When Al on Si's site next to a vacancy of C in 3C-SiC (F-43m) (3C polytype, charge 0, spin 1/2, about Cs symmetry, nucleus: Si with 3 C at 1.86 to 1.91 Å, 3.22 Å from the atom with the most spin, mean of 2 alike) is calculated with DD-PBE0 on HSE06 geometries, the net spin on the atom (in its Voronoi cell) is 0.107 electrons.